With DFT-PBEsol, we obtain for SnHfO3 [Pm-3m] a ρ_calc of 8.288 g/cm3, an average nearest-neighbor distance ⟨dNN⟩ of 2.222 angstrom, a cell parameter a of 4.105 angstrom and a mean distance d_avg of the 6 nearest atoms from the Hf site of 2.052 angstrom.